Computed values

RPBE on r2SCAN geometries gives dissolved Cu in RhSi (Pnma) (rich limits set by the pure elements or spontaneous vacancies, ignoring other compounds) (remark: the same calculation in r2SCAN missed its lab check; this route is in doubt) an equilibrium activation energy of diffusion by Rh vacancies, from its most stable site (Rh-rich) of 5.89 eV and an equilibrium activation energy of diffusion by Rh vacancies, from its most stable site (Si-rich) of 3.50 eV.